Computed values

Crystal; Space group; System; Method; Remark; Result
ThCr2Si2-type As2BaRh2; -; -; GGA-PBEsol; -; density of states within about 0.2 eV of the Fermi level 0.639 states/eV per atom
AgBiMgSr; F-43m; -; SCAN; doubtful; density of states within about 0.2 eV of the Fermi level 0.106 states/eV per atom
Al4CuSi; R-3m; on the lattice of PtAl4Si; GGA-PBEsol; -; "density of states within about 0.2 eV of the Fermi level 0.319 states/eV per atom; Drude plasma energy (mean over directions) 6.382 eV; Drude plasma energy (in the basal plane) 6.998 eV; Drude plasma energy (along c) 4.926 eV; resistivity times mean free path, ρλ (mean over directions) 11.61 10⁻¹⁶ Ω m²; resistivity times mean free path, ρλ (in the basal plane) 9.914 10⁻¹⁶ Ω m²"
Ru2TaTi; Cmcm; -; LDA; doubtful: the average over energy may be far from the value at the Fermi level itself, and can even change the other way; density of states within about 0.2 eV of the Fermi level 1.060 states/eV per atom
PtRhRu2; P2/m; -; optB86b-vdW; doubtful: the average over energy may be far from the value at the Fermi level itself, and can even change the other way; density of states within about 0.2 eV of the Fermi level 1.252 states/eV per atom
CrF6Pb; R-3; -; LDA+U+SOC; -; "density of states within about 0.2 eV of the Fermi level 0.497 states/eV per atom; largest spin moment on one atom 2.189 μB; largest orbital moment on one atom, in size 0.021 μB"
C2InPTi4; P-6m2; -; r2SCAN+SOC; -; density of states within about 0.2 eV of the Fermi level 0.474 states/eV per atom
AgSe2Tl; R-3m; -; HISS; -; "density of states within about 0.2 eV of the Fermi level 0.292 states/eV per atom; mean Fermi velocity 4.444 10⁵ m/s"